First-principles data

- Nb3ZrSi4 [Pmm2]: LDA D(E) averaged from about 0.2 eV below to about 0.2 eV above EF 0.478 states/eV per atom
- TiHfN [Cmmm], [010] axis strained uniaxially by +1.2%: rev-vdW-DF2 D(E) averaged from about 0.2 eV below to about 0.2 eV above EF 0.458 states/eV per atom
- Nb2TaP3 [Immm]: r²SCAN D(E) averaged from about 0.2 eV below to about 0.2 eV above EF 0.619 states/eV per atom
- NbP [Fm-3m]: r2SCAN+rVV10 (remark: doubtful) D(E) averaged from about 0.2 eV below to about 0.2 eV above EF 0.696 states/eV per atom, mean magnitude of the group velocity on the Fermi surface 7.282 10⁵ m/s
- Ti2NbVN4 [Pmmm], -3% biaxial strain in the (001) plane: AM05 D(E) averaged from about 0.2 eV below to about 0.2 eV above EF 0.540 states/eV per atom
- FeNi [R-3m]: PBEsol D(E) averaged from about 0.2 eV below to about 0.2 eV above EF 0.913 states/eV per atom, mean magnitude of the group velocity on the Fermi surface 3.454 10⁵ m/s, spin polarisation in the vicinity of the Fermi level -43.73 %, maximum atom-resolved spin moment 2.382 μB; vs expt.: Fe0.5Ni0.5 (alloy, Fm-3m): ordered moment = 2.54 μB (single crystal, for Fe, 300 K, disordered, neutron scattering)
- SnAu [P63/mmc], fixed PtSn cell: LDA (VWN)+SOC D(E) averaged from about 0.2 eV below to about 0.2 eV above EF 0.306 states/eV per atom, mean magnitude of the group velocity on the Fermi surface 10.73 10⁵ m/s
- SnPb [P4/mmm]: r2SCAN+D3(BJ) (remark: doubtful) D(E) averaged from about 0.2 eV below to about 0.2 eV above EF 0.552 states/eV per atom, mean magnitude of the group velocity on the Fermi surface 12.56 10⁵ m/s